compound	space group	case	method	remark	result
W on Zn's site with added H near the interface of amorphous Al2O3 on amorphous InGaZn4O7	-	0.0 Å into the amorphous Al2O3 from interface 1	HISS	one site in one model; shallow levels aren't counted; the passivant doesn't stay bonded at the defect; includes a wider rearrangement of the stack; its depth differs with its charge	stable charge with the Fermi level at the VBM of amorphous InGaZn4O7 5 e; stable charge with the Fermi level at the CBM of amorphous InGaZn4O7 2 e
α-cristobalite SiO2(101) with 4.9 single silanols per nm²	-	gain peak (mostly the O-H stretch of weakly hydrogen-bonded OH bonded to Si) in the infrared difference spectrum (after less before, reacting groups only, field normal to the surface, 20 cm-1 line width) of the step O-SiMe3* + MoO2Cl2 → O-MoO2Cl* + SiMe3Cl (earlier: SiMe3(NMe2) binds at O-H and loses NMe2 as HNMe2), 1.6 nm² cell	r2SCAN+rVV10	such values missed their lab check in r2SCAN+rVV10; the product may have lower forms	harmonic wavenumber 3739 cm-1
molybdenum (211) surface, bare before adsorption, with 16.5 × 10¹⁴ S atoms/cm² adsorbed	-	surface unit cell of 0.97 nm²	r2SCAN+rVV10	a rebuilt layer, which a real surface needn't reach; r2SCAN+rVV10's magnetism here may be an artefact	mean Bader charge (added S bonded to 3 Mo) -0.80 e; mean S-Mo bond length (added S bonded to 3 Mo) 2.435 Å
hexagonal AlN	P6_3mc	Se substituting for N at a c-type threading screw dislocation (TSD), b = [0001], line direction [0001], lowest-energy core found, one defect every 10.0 Å along the line	dielectric-dependent r2SCAN hybrid on r2SCAN geometries	the same calculation in r2SCAN missed its lab check in Si	binding energy to the dislocation (positive if they attract, charge +1) 4.28 eV